DFT results

derived from DFT (r2SCAN) run on ZrOS (No. 198) finished: r²SCAN bandgap before the G₀W₀ correction = 2.85 eV
derived from DFT (r2SCAN) run on Tl2HgSiTe4 (No. 121) finished: r²SCAN bandgap before the G₀W₀ correction = 0.64 eV
derived from DFT (r2SCAN) run on Ca4CdO5 (No. 12) finished: r²SCAN bandgap before the G₀W₀ correction = 3.60 eV
derived from DFT (r2SCAN) run on Sb2(SO3)2(SO4) (No. 15) finished: r²SCAN bandgap before the G₀W₀ correction = 4.12 eV
derived from DFT (r2SCAN) run on sillenite-type Bi12GeO20 finished: r²SCAN bandgap before the G₀W₀ correction = 2.94 eV
derived from DFT (r2SCAN) run on Zn3BeSe4 (No. 215) finished: r²SCAN bandgap before the G₀W₀ correction = 2.54 eV
derived from DFT (r2SCAN) run on KEr2CuSe4 (No. 63) (remark: 4f levels left out) finished: r²SCAN bandgap before the G₀W₀ correction = 1.14 eV
DFT (r2SCAN) run on MgCrF6 (R-3), start: r²SCAN finished: r²SCAN bandgap before the G₀W₀ correction = 0.68 eV